formula; symmetry; functional; remark; result
LiC5H3O2N4·2H2O; P1; r²SCAN and r²SCAN+rVV10; signs depend on the cell's orientation; "Pockels coefficient r33 0.61 pm/V; Pockels coefficient r53 -0.53 pm/V; Pockels coefficient r12 -0.52 pm/V; Pockels coefficient r63 0.49 pm/V; Pockels coefficient r51 -0.48 pm/V; Pockels coefficient r61 0.37 pm/V"
Ge2SeS; Pmc2_1; r²SCAN and r²SCAN+rVV10; signs depend on the cell's orientation; "Pockels coefficient r33 -7.62 pm/V; Pockels coefficient r23 -1.17 pm/V; Pockels coefficient r42 -0.88 pm/V; Pockels coefficient r51 -0.62 pm/V; Pockels coefficient r13 -0.15 pm/V"